First-principles data

compound  system  functional  remark  solution energy (taking up bixbyite Sc2O3 and giving off rutile GeO2) [eV per Sc]  vacuum-level offset of the doped film minus that of the undoped film (dopant-side face relative to the opposite face) [eV]
a free-standing (110) film of 6 cation layers cut from rutile (P42/mnm) GeO2  2×1 cell, bare, doped with 2 Sc for Ge and 1 O vacancy per 36 Å² cell, dopants in the second cation layer  r²SCAN on r²SCAN+rVV10 geometries  not checked against measurements  1.277  -2.15